Computed values

[rev-vdW-DF2] cyclo[CCHCH(O)CH2CH2CH] adsorbed on Ru(0001): shortest O–Ru bond length between adsorbate and surface = 2.11 Å, shortest C–Ru bond length between adsorbate and surface = 2.11 Å, adsorbate O–C bond length = 1.46 Å, maximum C-C bond length within the adsorbate = 1.53 Å